Relaxed structures from a DFT study of these cases, among others:
- MoO2Cl2 adsorbed on a full inhibitor layer of 3-hexyne (bound by hexyne + H* → C6H11*; 2.8 per nm²) on wurtzite CoO(0001) with 5.7 bridging OH per nm² (a model of cobalt's native oxide)
- the reaction O-[C6H11]* + MoO2Cl2 → O-MoOCl2(O[C6H11])* at a full inhibitor layer of 3-hexyne (bound by hexyne + H* → C6H11*; 2.8 per nm²) on wurtzite CoO(0001) with 5.7 bridging OH per nm² (a model of cobalt's native oxide)
- the reaction O-H* + MoO2Cl2 → O-MoO2Cl* + HCl at a full inhibitor layer of 3-hexyne (bound by hexyne + H* → C6H11*; 2.8 per nm²) on wurtzite CoO(0001) with 5.7 bridging OH per nm² (a model of cobalt's native oxide)
- the reaction MoO2Cl2 → MoO2Cl* + Cl* at a full inhibitor layer of 3-hexyne (bound by hexyne + H* → C6H11*; 2.8 per nm²) on wurtzite CoO(0001) with 5.7 bridging OH per nm² (a model of cobalt's native oxide)
- MoO2Cl2 adsorbed on a full inhibitor layer of 3-hexyne (bound by hexyne + H* → C6H11*; 2.8 per nm²), less one molecule per cell, on wurtzite CoO(0001) with 5.7 bridging OH per nm² (a model of cobalt's native oxide)
- the reaction O-H* + MoO2Cl2 → O-MoO2Cl* + HCl at a full inhibitor layer of 3-hexyne (bound by hexyne + H* → C6H11*; 2.8 per nm²), less one molecule per cell, on wurtzite CoO(0001) with 5.7 bridging OH per nm² (a model of cobalt's native oxide)
- the reaction O-[C6H11]* + MoO2Cl2 → O-MoOCl2(O[C6H11])* at a full inhibitor layer of 3-hexyne (bound by hexyne + H* → C6H11*; 2.8 per nm²), less one molecule per cell, on wurtzite CoO(0001) with 5.7 bridging OH per nm² (a model of cobalt's native oxide)
- the reaction MoO2Cl2 → MoO2Cl* + Cl* at a full inhibitor layer of 3-hexyne (bound by hexyne + H* → C6H11*; 2.8 per nm²), less one molecule per cell, on wurtzite CoO(0001) with 5.7 bridging OH per nm² (a model of cobalt's native oxide)

They can include metastable forms and reference structures, such as a clean host or a free molecule. Learned potentials proposed many of the starting structures, and made any amorphous part.

A slab (C24Co48H56O56), relaxed in r2SCAN+rVV10 with the first 40 atoms held:
184
Lattice="12.7368 0 0 -6.3684 11.0304 0 0 0 27.5" pbc="T T F"
H 1.754 0.906 6
H 8.122 0.905 6.001
H 0.161 3.662 6
H 6.529 3.664 6.001
H -1.429 6.42 6.001
H 4.937 6.42 6
H -3.023 9.176 6.001
H 3.343 9.177 6.001
O 1.616 0.841 6.953
O 7.983 0.842 6.953
O 4.662 0.851 7.036
O 11.029 0.853 7.035
O 0.023 3.599 6.952
O 3.07 3.609 7.035
O 6.391 3.6 6.953
O 9.437 3.61 7.036
O -1.568 6.356 6.953
O 1.477 6.366 7.035
O 4.799 6.357 6.953
O 7.845 6.368 7.035
O -3.161 9.113 6.953
O -0.115 9.124 7.035
O 3.206 9.114 6.953
O 6.253 9.125 7.036
Co -0.131 1.685 7.573
Co 6.237 1.686 7.574
Co -1.722 4.443 7.574
Co 4.645 4.444 7.574
Co -3.314 7.199 7.574
Co 3.053 7.201 7.574
Co -4.906 9.958 7.574
Co 1.461 9.959 7.574
Co 3.227 1.888 7.74
Co 9.595 1.89 7.74
Co 1.635 4.645 7.739
Co 8.002 4.647 7.74
Co 0.044 7.403 7.741
Co 6.411 7.405 7.739
Co -1.549 10.16 7.74
Co 4.818 10.162 7.739
O 6.33 1.822 9.537
O -0.097 1.882 9.515
O -1.664 4.643 9.523
O 4.792 4.574 9.499
O 3.156 7.332 9.536
O -3.21 7.351 9.522
O 1.541 10.046 9.524
O -4.848 10.142 9.49
O 3.241 1.8 9.68
O 9.522 1.875 9.694
O 1.62 4.592 9.696
O 7.939 4.645 9.703
O 0.023 7.326 9.719
O 6.371 7.407 9.694
O -1.54 10.119 9.689
O 4.744 10.17 9.706
Co 7.91 0.862 10.145
Co 1.532 0.967 10.068
Co -0.073 3.726 10.14
Co 4.759 6.404 10.147
Co -3.225 9.226 10.068
Co 6.341 3.646 10.228
Co 3.136 9.171 10.204
Co 3.243 3.659 10.282
Co 9.535 3.728 10.346
Co -1.64 6.455 10.26
Co 6.353 9.26 10.344
Co 4.81 0.904 10.436
Co 11.109 0.985 10.39
Co 1.623 6.43 10.394
Co 7.964 6.499 10.371
Co 0.003 9.172 10.418
O 1.484 0.974 11.969
O -3.332 9.26 11.956
O 7.997 0.678 12.056
O -0.082 3.756 12.077
O 4.85 6.201 12.053
O 3.183 9.081 12.144
O 3.307 3.604 12.223
O 6.403 3.571 12.169
O -1.646 6.438 12.211
O 9.52 3.749 12.324
O 6.316 9.291 12.32
O 4.846 0.889 12.419
O 11.075 1.048 12.396
O 1.689 6.364 12.409
O 7.92 6.552 12.361
O -0.061 9.124 12.388
Co -4.796 10.242 12.716
Co 0.031 1.936 12.758
Co 1.633 4.434 12.762
Co 3.396 7.267 12.839
Co -3.181 7.534 12.815
Co 6.535 1.737 12.857
Co 9.359 1.87 12.88
Co 4.874 4.505 12.945
Co -1.597 4.636 12.902
Co 7.866 4.658 12.867
Co 6.23 7.404 12.855
Co 1.621 9.982 12.895
Co 4.644 10.166 12.871
Co 3.097 1.776 12.952
Co 0.01 7.247 12.957
Co -1.784 10.04 13.03
O 1.5 2.715 13.997
O 2.773 0.061 14.078
O 7.93 2.038 14.238
O 4.804 7.597 14.198
O -2.368 8.604 14.233
H 0.231 4.49 14.63
H 7.871 2.865 14.739
H 2.561 5.377 14.71
H -1.679 8.118 14.719
H 4.747 8.429 14.695
H 2.236 8.627 14.701
H 5.476 3.225 14.765
O 7.488 4.834 14.804
O 4.289 10.272 14.815
C -0.824 4.544 14.904
O -0.49 6.868 14.871
H -1.125 2.422 15.007
H 1.536 2.627 14.954
C 1.982 9.661 14.979
C 5.19 4.247 15.057
C -1.197 5.845 15.246
H -0.122 9.346 15.162
C 3.112 10.423 15.336
C 2.743 0.048 15.439
C 6.335 5.021 15.35
H -3.217 6.519 15.383
H -4.654 9.271 15.434
H 4.408 1.241 15.469
H -5.693 10.675 15.519
C -1.313 3.313 15.625
C 2.951 5.405 15.736
C 0.68 9.808 15.741
H 10.338 3.351 15.754
H 0.418 10.869 15.8
H 3.452 3.33 15.851
H 3.378 6.399 15.87
C -4.77 10.243 15.937
H 9.832 1.354 16.043
C 3.965 4.29 15.967
C 3.675 0.748 16.113
C -2.445 6.117 16.051
H 6.931 6.922 16.072
C 9.436 0.418 16.436
H -2.842 5.176 16.427
H 2.091 5.301 16.404
C 6.322 6.082 16.419
H 5.314 6.452 16.595
H 8.417 0.607 16.767
H -1.989 8.095 16.826
H 0.464 3.087 16.858
C -0.624 3.124 16.978
H 4.274 4.321 17.02
H 0.889 8.103 17.054
C 0.69 9.175 17.131
C -2.227 7.099 17.198
H 5.578 2.304 17.257
H 4.983 10.882 17.279
C -4.945 10.017 17.431
H -0.935 2.201 17.469
H 7.929 5.14 17.537
C 3.863 1.01 17.583
H -0.845 3.963 17.642
H -0.273 9.301 17.631
H 6.913 9.392 17.603
C 3.945 10.971 17.599
H 6.001 0.656 17.71
C 6.917 5.505 17.71
H -3.138 7.173 17.795
H 1.457 9.619 17.768
C 5.289 1.462 17.892
H 3.172 1.793 17.925
H -1.414 6.777 17.853
H -4.085 9.503 17.86
H 3.623 9.994 17.966
H -5.092 10.952 17.974
H 6.318 4.673 18.086
H 3.633 0.13 18.185
H 10.264 0.645 18.431
H 6.956 6.27 18.488
H 5.391 1.773 18.933

A slab (C24Co48H56O56), relaxed in r2SCAN+rVV10 with the first 40 atoms held:
184
Lattice="12.7368 0 0 -6.3684 11.0304 0 0 0 27.5" pbc="T T F"
H 1.754 0.906 6
H 8.122 0.905 6.001
H 0.161 3.662 6
H 6.529 3.664 6.001
H -1.429 6.42 6.001
H 4.937 6.42 6
H -3.023 9.176 6.001
H 3.343 9.177 6.001
O 1.616 0.841 6.953
O 7.983 0.842 6.953
O 4.662 0.851 7.036
O 11.029 0.853 7.035
O 0.023 3.599 6.952
O 3.07 3.609 7.035
O 6.391 3.6 6.953
O 9.437 3.61 7.036
O -1.568 6.356 6.953
O 1.477 6.366 7.035
O 4.799 6.357 6.953
O 7.845 6.368 7.035
O -3.161 9.113 6.953
O -0.115 9.124 7.035
O 3.206 9.114 6.953
O 6.253 9.125 7.036
Co -0.131 1.685 7.573
Co 6.237 1.686 7.574
Co -1.722 4.443 7.574
Co 4.645 4.444 7.574
Co -3.314 7.199 7.574
Co 3.053 7.201 7.574
Co -4.906 9.958 7.574
Co 1.461 9.959 7.574
Co 3.227 1.888 7.74
Co 9.595 1.89 7.74
Co 1.635 4.645 7.739
Co 8.002 4.647 7.74
Co 0.044 7.403 7.741
Co 6.411 7.405 7.739
Co -1.549 10.16 7.74
Co 4.818 10.162 7.739
O 6.331 1.817 9.537
O -0.1 1.887 9.513
O -1.669 4.645 9.522
O 4.798 4.577 9.497
O 3.158 7.333 9.537
O -3.214 7.357 9.524
O 1.54 10.039 9.525
O -4.845 10.142 9.491
O 3.243 1.799 9.679
O 9.518 1.871 9.693
O 1.617 4.596 9.694
O 7.939 4.648 9.703
O 0.019 7.327 9.719
O 6.372 7.407 9.696
O -1.54 10.118 9.691
O 4.745 10.168 9.707
Co 7.909 0.854 10.146
Co 1.529 0.969 10.058
Co -0.077 3.731 10.136
Co -3.224 9.229 10.082
Co 6.344 3.642 10.224
Co 4.76 6.406 10.15
Co 3.136 9.171 10.209
Co 3.244 3.662 10.268
Co 9.532 3.724 10.343
Co -1.645 6.457 10.259
Co 6.354 9.259 10.345
Co 4.81 0.902 10.438
Co 11.108 0.985 10.386
Co 1.621 6.434 10.392
Co 7.965 6.5 10.376
Co 0.001 9.171 10.427
O 1.472 0.988 11.96
O -3.328 9.283 11.972
O 7.996 0.659 12.055
O -0.088 3.774 12.072
O 4.853 6.201 12.057
O 3.185 9.081 12.149
O 3.304 3.616 12.206
O 6.408 3.559 12.164
O -1.661 6.437 12.209
O 9.511 3.732 12.319
O 6.32 9.287 12.322
O 4.844 0.895 12.423
O 11.078 1.048 12.388
O 1.688 6.374 12.408
O 7.928 6.554 12.369
O -0.066 9.122 12.397
Co -4.804 10.262 12.712
Co 0.022 1.954 12.752
Co 1.631 4.446 12.752
Co 3.4 7.266 12.842
Co -3.178 7.552 12.825
Co 6.543 1.725 12.86
Co 3.09 1.786 12.925
Co 9.357 1.851 12.881
Co 4.879 4.495 12.934
Co -1.617 4.633 12.896
Co 7.865 4.656 12.857
Co 6.234 7.399 12.862
Co 1.617 9.972 12.916
Co 4.649 10.165 12.867
Co -0.001 7.241 12.957
Co -1.779 10.052 13.058
O 1.499 2.732 13.982
O 2.783 0.063 14.081
O 7.937 1.997 14.249
O 4.81 7.589 14.208
O -2.359 8.611 14.248
H 0.188 4.434 14.64
H 7.875 2.835 14.731
H 5.458 3.157 14.719
H 2.573 5.345 14.702
H -1.675 8.11 14.726
H 4.769 8.416 14.71
H 2.329 8.604 14.652
O 7.492 4.756 14.797
O 4.299 10.326 14.804
H 1.537 2.666 14.942
C -0.868 4.501 14.904
O -0.511 6.821 14.855
H -1.188 2.38 15.017
C 5.188 4.177 15.033
H -5.053 8.906 15.034
C 2.025 9.609 14.987
C -1.237 5.807 15.222
H 0.533 0.284 15.289
C 6.338 4.931 15.348
H -0.051 9.177 15.254
C 2.652 0.241 15.418
H -3.231 6.568 15.353
C 3.133 10.397 15.361
H 4.606 0.91 15.623
C -1.383 3.279 15.622
H 10.265 3.323 15.726
C 2.964 5.349 15.729
H 3.443 3.262 15.808
C 0.768 9.608 15.832
C 3.962 4.216 15.941
H 3.406 6.334 15.879
C -5.067 10.883 15.947
C -2.49 6.101 16.013
C -5.26 9.368 16.006
H 0.464 10.638 16.039
H 6.965 6.791 16.128
C 3.669 0.724 16.153
H 9.755 1.308 16.162
H -2.935 5.166 16.347
H 6.452 9.12 16.288
H 2.104 5.247 16.397
C 6.333 5.961 16.444
C 9.446 0.326 16.52
H 5.332 6.348 16.622
H -4.57 8.918 16.724
H 1.139 0.276 16.94
H 8.435 0.424 16.91
H 0.365 3.046 16.894
H 1.179 7.775 16.898
H -1.954 8.026 16.862
C -0.724 3.101 16.991
H 4.273 4.227 16.993
C 0.917 8.811 17.127
C -2.238 7.029 17.199
H 5.063 10.88 17.251
H -1.06 2.193 17.492
C 3.68 0.976 17.628
H -0.947 3.956 17.636
H 7.911 4.955 17.55
C 4.037 10.881 17.617
C 6.903 5.335 17.724
H -0.007 8.802 17.705
H 4.084 1.977 17.819
H -1.445 6.647 17.845
H -3.148 7.123 17.795
H 1.703 9.228 17.76
H 3.797 9.866 17.942
H 2.663 0.983 18.026
H 6.286 4.503 18.069
H -0.811 11 18.065
H -2.231 9.979 18.269
C -1.848 10.993 18.41
H 10.346 0.504 18.489
H 6.949 6.076 18.523
H 4.521 0.186 19.479

A slab (C24ClCo48H55MoO58), relaxed in r2SCAN+rVV10 with the first 40 atoms held:
187
Lattice="12.7368 0 0 -6.3684 11.0304 0 0 0 30" pbc="T T F"
H 1.754 0.906 6
H 8.122 0.905 6.001
H 0.161 3.662 6
H 6.529 3.664 6.001
H -1.429 6.42 6.001
H 4.937 6.42 6
H -3.023 9.176 6.001
H 3.343 9.177 6.001
O 1.616 0.841 6.953
O 7.983 0.842 6.953
O 4.662 0.851 7.036
O 11.029 0.853 7.035
O 0.023 3.599 6.952
O 3.07 3.609 7.035
O 6.391 3.6 6.953
O 9.437 3.61 7.036
O -1.568 6.356 6.953
O 1.477 6.366 7.035
O 4.799 6.357 6.953
O 7.845 6.368 7.035
O -3.161 9.113 6.953
O -0.115 9.124 7.035
O 3.206 9.114 6.953
O 6.253 9.125 7.036
Co -0.131 1.685 7.573
Co 6.237 1.686 7.574
Co -1.722 4.443 7.574
Co 4.645 4.444 7.575
Co -3.314 7.199 7.574
Co 3.053 7.201 7.575
Co -4.906 9.958 7.574
Co 1.461 9.959 7.574
Co 3.227 1.888 7.74
Co 9.595 1.89 7.74
Co 1.635 4.645 7.739
Co 8.002 4.647 7.74
Co 0.044 7.403 7.741
Co 6.411 7.405 7.74
Co -1.549 10.16 7.74
Co 4.818 10.162 7.739
O -0.063 1.918 9.497
O 4.793 4.531 9.509
O -1.679 4.635 9.523
O -3.213 7.338 9.522
O 3.159 7.348 9.523
O 1.539 10.111 9.549
O -4.812 10.151 9.484
O 6.324 1.794 9.561
O 3.221 1.817 9.669
O 9.488 1.846 9.727
O 1.626 4.601 9.694
O 7.887 4.622 9.703
O 0.024 7.337 9.712
O 6.393 7.386 9.68
O -1.539 10.088 9.686
O 4.766 10.139 9.688
Co 1.536 0.969 10.091
Co 4.766 6.388 10.082
Co -3.222 9.204 10.094
Co -0.067 3.753 10.152
Co 3.128 9.188 10.175
Co 7.865 0.878 10.297
Co 11.152 0.97 10.282
Co 6.321 3.602 10.3
Co 3.229 3.658 10.326
Co 9.501 3.739 10.31
Co -1.633 6.456 10.251
Co 6.393 9.243 10.305
Co 4.768 0.887 10.402
Co 1.627 6.439 10.381
Co 7.972 6.472 10.378
Co 0.02 9.174 10.424
O 1.457 0.974 11.982
O 4.866 6.22 11.979
O -3.31 9.243 11.989
O -0.114 3.807 12.082
O 3.179 9.143 12.109
O -1.629 6.445 12.192
O 7.904 0.836 12.307
O 11.155 1.003 12.278
O 6.394 3.468 12.253
O 3.257 3.6 12.263
O 9.441 3.74 12.303
O 6.4 9.261 12.261
O 4.665 0.835 12.358
O 1.701 6.396 12.373
O 7.983 6.51 12.36
O 0.034 9.139 12.398
Co 9.482 1.868 12.583
Co -4.756 10.256 12.746
Co 0.028 1.979 12.767
Co 1.595 4.474 12.82
Co 3.423 7.304 12.764
Co 6.296 7.378 12.793
Co 4.728 10.117 12.777
Co 4.85 4.541 12.887
Co -1.669 4.646 12.878
Co 7.807 4.629 12.932
Co -3.139 7.52 12.854
Co 3.016 1.784 13.043
Co 0.02 7.243 12.974
Co -1.714 10.004 12.962
Co 1.674 10.031 13.011
Co 6.282 1.669 13.051
O 1.376 2.793 14.027
O 4.872 7.628 14.092
O 2.562 0.148 14.226
O -2.227 8.622 14.215
H 2.512 5.721 14.47
H 2.579 8.576 14.536
H 4.895 8.416 14.648
H 5.337 3.475 14.743
H -0.175 4.135 14.733
O 4.518 10.347 14.701
O 7.436 4.935 14.808
O -0.456 6.679 14.836
H -1.557 8.167 14.75
C -1.203 4.434 14.942
O 5.98 1.35 14.952
H 1.452 2.523 14.958
C 5.094 4.525 14.957
C 2.288 9.537 14.989
H 10.834 2.419 15.099
C -1.321 5.797 15.247
H -4.316 9.066 15.224
C 6.285 5.198 15.32
C 3.445 10.259 15.4
C 2.221 0.08 15.535
H 9.625 3.611 15.543
C 2.832 5.733 15.521
H 0.223 9.165 15.482
C 10.692 3.376 15.628
H -3.082 6.982 15.604
H 6.885 9.818 15.631
H 3.326 3.697 15.744
H 3.213 6.733 15.718
C 3.846 4.65 15.817
H 3.077 1.914 15.942
C -4.786 9.793 15.897
C 1.161 9.413 15.987
H 1.931 5.579 16.119
C -2.432 6.288 16.144
H 6.958 7.047 16.068
C 2.467 1.118 16.364
H -3.056 5.451 16.444
C 6.309 6.235 16.405
H 1.006 10.406 16.407
H 9.688 1.006 16.516
H 5.313 6.647 16.567
C 3.517 10.981 16.714
H 12.037 0.217 16.77
Mo 6.082 1.464 16.751
H 1.2 7.409 16.793
H 4.126 4.726 16.87
C -1.67 3.182 17.101
H -1.391 7.947 17.096
C 1.4 8.424 17.127
O 7.686 1.838 17.18
H -0.694 2.702 17.194
O 5.151 2.755 17.334
C -4.585 9.315 17.332
C -1.85 6.998 17.37
H 7.96 8.245 17.403
H 2.726 10.664 17.387
C 4.877 10.817 17.38
H 1.382 3.359 17.493
H 7.842 5.196 17.547
H 2.433 8.468 17.481
H 5.11 9.761 17.542
H 10.33 2.575 17.628
H -1.612 4.144 17.611
H -3.557 9.491 17.648
C 6.851 5.623 17.704
C 2.056 1.307 17.799
H -1.087 6.388 17.858
H 1.076 0.857 17.97
H 0.743 8.634 17.971
H -5.244 9.811 18.041
Cl -1.056 10.729 18.017
H 6.2 4.824 18.059
H -2.639 7.202 18.094
C 1.996 2.783 18.191
H 2.994 3.219 18.196
H 11.246 0.285 18.35
H 2.748 0.799 18.48
H 6.921 6.386 18.481
H 1.566 2.901 19.187

A slab (C24Co48H56O56), relaxed in r2SCAN+rVV10 with the first 40 atoms held:
184
Lattice="12.7368 0 0 -6.3684 11.0304 0 0 0 27.5" pbc="T T F"
H 1.754 0.906 6
H 8.122 0.905 6.001
H 0.161 3.662 6
H 6.529 3.664 6.001
H -1.429 6.42 6.001
H 4.937 6.42 6
H -3.023 9.176 6.001
H 3.343 9.177 6.001
O 1.616 0.841 6.953
O 7.983 0.842 6.953
O 4.662 0.851 7.036
O 11.029 0.853 7.035
O 0.023 3.599 6.952
O 3.07 3.609 7.035
O 6.391 3.6 6.953
O 9.437 3.61 7.036
O -1.568 6.356 6.953
O 1.477 6.366 7.035
O 4.799 6.357 6.953
O 7.845 6.368 7.035
O -3.161 9.113 6.953
O -0.115 9.124 7.035
O 3.206 9.114 6.953
O 6.253 9.125 7.036
Co -0.131 1.685 7.573
Co 6.237 1.686 7.574
Co -1.722 4.443 7.574
Co 4.645 4.444 7.574
Co -3.314 7.199 7.574
Co 3.053 7.201 7.574
Co -4.906 9.958 7.574
Co 1.461 9.959 7.574
Co 3.227 1.888 7.74
Co 9.595 1.89 7.74
Co 1.635 4.645 7.739
Co 8.002 4.647 7.74
Co 0.044 7.403 7.741
Co 6.411 7.405 7.739
Co -1.549 10.16 7.74
Co 4.818 10.162 7.739
O -0.107 1.861 9.521
O 6.3 1.861 9.532
O -1.676 4.647 9.52
O 4.758 4.605 9.51
O 3.159 7.304 9.535
O -3.181 7.376 9.509
O -4.866 10.114 9.504
O 1.537 10.08 9.514
O 3.214 1.799 9.68
O 9.562 1.86 9.695
O 1.58 4.587 9.694
O 7.946 4.63 9.687
O 0.034 7.347 9.722
O 6.381 7.387 9.702
O -1.535 10.136 9.697
O 4.78 10.139 9.706
Co 1.515 0.939 10.074
Co 7.905 0.912 10.083
Co -0.105 3.704 10.142
Co -3.222 9.238 10.078
Co 3.146 9.169 10.126
Co 6.328 3.693 10.216
Co 4.771 6.422 10.208
Co 3.21 3.663 10.261
Co -1.629 6.458 10.25
Co 7.999 6.485 10.347
Co 4.793 0.926 10.43
Co 11.121 0.938 10.428
Co 9.532 3.716 10.357
Co 1.616 6.423 10.392
Co 0.012 9.191 10.417
Co 6.358 9.219 10.415
O 7.91 0.803 12
O 1.474 0.97 11.981
O 3.096 9.066 12.041
O -3.306 9.306 11.973
O -0.151 3.719 12.082
O 4.835 6.322 12.144
O 3.239 3.616 12.209
O 6.352 3.689 12.155
O -1.621 6.438 12.198
O 9.492 3.696 12.313
O 8.055 6.512 12.29
O 4.807 0.934 12.428
O 11.088 0.903 12.427
O 1.63 6.325 12.419
O -0.04 9.15 12.405
O 6.332 9.212 12.397
Co -0.023 1.891 12.745
Co -4.807 10.235 12.719
Co 6.472 1.85 12.758
Co 1.55 4.411 12.766
Co 3.281 7.3 12.768
Co -3.13 7.561 12.798
Co 1.603 10.071 12.756
Co 9.366 1.789 12.927
Co -1.663 4.633 12.885
Co 4.776 4.565 12.894
Co 3.052 1.793 12.964
Co 7.877 4.631 13.018
Co -0.009 7.268 12.984
Co 6.37 7.302 13.023
Co 4.595 10.008 13.042
Co -1.767 10.088 13.039
O 1.421 2.715 14.002
O 2.775 0.074 14.124
O 7.874 2.554 14.102
O 4.596 8.127 14.058
O -2.292 8.633 14.218
O 2.913 10.712 14.172
O 6.846 5.718 14.444
H 5.781 3.368 14.58
H 0.039 4.359 14.68
H -1.605 8.179 14.731
C -1.01 4.519 14.931
O -0.48 6.812 14.888
H 7.855 2.166 14.987
H 11.297 2.44 15.038
H 1.412 2.698 14.962
C 5.155 4.151 15.014
H 4.432 8.104 15.003
H 0.53 0.184 15.185
C 5.829 5.349 15.195
H 7.437 8.785 15.167
H 0.666 10.962 15.233
H 2.535 5.103 15.347
C -1.27 5.852 15.258
H 3.665 2.721 15.406
H -3.191 6.781 15.446
C 2.63 0.046 15.468
C 2.706 10.842 15.504
C -1.655 3.344 15.627
H 9.99 3.434 15.622
H 4.602 10.026 15.765
H 4.651 0.337 15.896
C 4.05 3.621 15.897
C -5.145 10.81 15.934
H 10.922 0.704 15.995
C 1.457 10.998 15.987
C -2.482 6.236 16.081
H 5.996 7.245 16.085
C 7.343 9.317 16.119
C 2.866 4.53 16.222
C 4.015 10.815 16.249
C 3.66 0.174 16.32
C 5.523 6.297 16.32
H -2.994 5.338 16.428
H 4.45 6.459 16.424
H 6.343 9.137 16.517
H 2.016 3.937 16.57
H 4.471 3.244 16.835
H -4.665 8.882 16.805
H 1.019 0.308 16.87
H -1.671 8.069 16.919
H 6.829 2.373 16.988
H 3.08 5.239 17.022
H -0.068 2.946 17.061
C -1.144 3.142 17.055
C -2.1 7.128 17.263
C 7.381 0.3 17.382
H 7.173 5.566 17.521
H -0.023 11.003 17.502
H 8.485 2.167 17.561
H 11.101 2.304 17.555
C 6.103 5.757 17.632
C 7.46 1.803 17.679
H -1.314 4.04 17.654
C 3.561 0.013 17.808
C 4.052 10.593 17.753
H 5.624 4.824 17.932
H -1.366 6.637 17.908
H -2.982 7.358 17.865
H 3.534 9.675 18.035
H -2.063 10.305 18.134
H 5.091 10.504 18.078
H -3.773 10.609 18.075
H 1.582 10.785 18.133
H 9.978 0.387 18.312
H 4.743 1.735 18.417
H 3.006 2.039 18.368
H 5.969 6.483 18.435
C 3.765 1.294 18.62
H 7.133 2.036 18.696
H 3.705 1.094 19.693

A slab (C24Cl2Co48H56MoO58), relaxed in r2SCAN+rVV10 with the first 40 atoms held:
189
Lattice="12.7368 0 0 -6.3684 11.0304 0 0 0 30" pbc="T T F"
H 1.754 0.906 6
H 8.122 0.905 6.001
H 0.161 3.662 6
H 6.529 3.664 6.001
H -1.429 6.42 6.001
H 4.937 6.42 6
H -3.023 9.176 6.001
H 3.343 9.177 6.001
O 1.616 0.841 6.953
O 7.983 0.842 6.953
O 4.662 0.851 7.036
O 11.029 0.853 7.035
O 0.023 3.599 6.952
O 3.07 3.609 7.035
O 6.391 3.6 6.953
O 9.437 3.61 7.036
O -1.568 6.356 6.953
O 1.477 6.366 7.035
O 4.799 6.357 6.953
O 7.845 6.368 7.035
O -3.161 9.113 6.953
O -0.115 9.124 7.035
O 3.206 9.114 6.953
O 6.253 9.125 7.036
Co -0.131 1.685 7.573
Co 6.237 1.686 7.574
Co -1.722 4.443 7.574
Co 4.645 4.444 7.575
Co -3.314 7.199 7.574
Co 3.053 7.201 7.575
Co -4.906 9.958 7.574
Co 1.461 9.959 7.574
Co 3.227 1.888 7.74
Co 9.595 1.89 7.74
Co 1.635 4.645 7.739
Co 8.002 4.647 7.74
Co 0.044 7.403 7.741
Co 6.411 7.405 7.74
Co -1.549 10.16 7.74
Co 4.818 10.162 7.739
O -0.101 1.85 9.539
O 6.304 1.862 9.532
O -1.657 4.63 9.525
O 4.746 4.595 9.514
O 3.155 7.298 9.528
O -3.153 7.353 9.507
O -4.862 10.097 9.512
O 1.549 10.089 9.501
O 3.203 1.807 9.682
O 9.57 1.868 9.7
O 1.561 4.567 9.697
O 7.946 4.628 9.686
O 0.038 7.36 9.707
O 6.365 7.386 9.699
O 4.787 10.144 9.703
O -1.547 10.158 9.688
Co 1.52 0.924 10.093
Co 7.91 0.915 10.079
Co -3.21 9.221 10.066
Co 3.154 9.167 10.11
Co -0.107 3.685 10.207
Co 6.321 3.694 10.214
Co 4.758 6.412 10.215
Co 3.196 3.666 10.293
Co -1.594 6.436 10.251
Co 7.995 6.492 10.31
Co 4.787 0.944 10.432
Co 11.12 0.93 10.445
Co 9.537 3.726 10.36
Co 1.607 6.412 10.382
Co 0.012 9.207 10.367
Co 6.349 9.214 10.427
O 7.932 0.777 11.993
O 1.519 0.916 12.015
O 3.084 9.059 12.009
O -3.245 9.203 11.966
O 4.803 6.31 12.145
O 3.228 3.619 12.24
O -0.178 3.699 12.162
O 6.365 3.684 12.153
O -1.494 6.412 12.197
O 8.025 6.545 12.25
O 9.491 3.762 12.323
O -0.052 9.229 12.321
O 4.797 0.95 12.424
O 1.57 6.324 12.371
O 6.307 9.22 12.408
O 11.07 0.888 12.454
Co 0.008 1.845 12.747
Co 3.215 7.282 12.739
Co -3.085 7.441 12.713
Co -4.759 10.15 12.67
Co 6.494 1.838 12.75
Co 9.37 1.841 12.841
Co 1.532 4.421 12.804
Co 1.611 10.057 12.791
Co 4.783 4.549 12.908
Co 3.061 1.773 13.013
Co -1.654 4.666 12.987
Co 7.862 4.689 12.966
Co 6.318 7.313 13.023
Co -1.76 10.105 13.043
Co -0.018 7.429 13.064
Co 4.539 9.983 13.095
O 1.466 2.691 14.019
O 4.503 8.106 14.038
O -1.896 8.351 14.026
O 7.919 2.456 14.1
O -3.48 10.895 14.143
O 2.825 10.422 14.307
O 6.816 5.797 14.389
H -1.003 2.37 14.547
H 5.995 3.405 14.569
H -4.646 8.761 14.707
H 7.847 1.851 14.863
O 0.535 7.129 14.854
H 4.19 8.155 14.947
H 1.416 2.654 14.979
C 5.291 4.112 15.011
H -1.998 8.287 14.981
H 6.469 10.766 14.97
C -1.227 4.455 15.104
H -0.188 4.792 15.078
H 0.433 10.578 15.12
C 5.83 5.376 15.168
H 3.858 2.616 15.276
C -1.368 2.978 15.388
C -3.714 10.536 15.441
H 10.316 2.719 15.484
C 2.448 10.888 15.514
H 2.581 4.812 15.587
C -4.704 9.414 15.591
H 8.87 4.135 15.657
H 5.85 9.26 15.651
C 6.638 10.004 15.743
H 10.836 0.352 15.773
C -2.081 5.339 15.773
C 1.143 10.99 15.843
C 4.255 3.446 15.876
H 8.626 5.846 15.992
H 5.834 7.306 16.01
O -1.723 6.526 16.146
C 9.266 4.988 16.212
C 5.391 6.337 16.231
H 4.308 6.449 16.199
H 3.832 0.986 16.307
C 9.945 0.309 16.4
C 3.068 4.245 16.39
H -4.463 8.78 16.449
C 3.154 0.164 16.497
C -0.575 2.577 16.635
Mo 0.131 7.287 16.57
H 9.741 1.333 16.709
H -0.388 1.506 16.678
H 4.749 2.958 16.727
H 0.385 3.094 16.659
H 6.544 10.492 16.713
H 7.106 2.586 16.815
H 2.335 3.56 16.822
O -0.579 8.765 16.919
H 5.839 0.363 17.036
C 6.921 0.433 17.145
H 3.323 4.948 17.179
Cl 2.329 7.706 17.225
H 4.217 9.528 17.433
H -1.088 2.877 17.549
C 7.269 1.848 17.607
C 5.813 5.906 17.637
C 9.265 4.719 17.723
C 3.866 10.533 17.662
H 6.89 6.008 17.764
H 8.304 1.941 17.937
H 5.549 4.869 17.853
C -3.596 10.955 17.929
H 9.934 3.898 17.981
H -4.065 9.975 18.043
H 0.791 10.76 17.952
H 8.266 4.448 18.059
H 11.007 0.007 18.248
H 2 0.656 18.216
Cl 0.096 5.628 18.225
H -3.138 5.601 18.27
H 2.98 10.434 18.288
H 5.323 6.539 18.379
H 6.644 2.13 18.459
H -1.687 10.311 18.736
H 4.409 1.022 18.843
C 3.926 0.044 18.921
H -2.801 10.965 19.946
